Computed values

- a free-standing (101) film of 8 cation layers cut from polar orthorhombic (Pca21) ZrO2, polar axis c, with 5 H2O taken up on each face per 37 Å² cell: r2SCAN+rVV10 (remark: not checked against measurements; it may have no barrier to the lower form; only metastable) mean Bader charge of H2O bound to no cations (at the polarization's positive face) -0.01 e, mean Bader charge of H2O bound to 1 cation (at the polarization's positive face) -0.02 e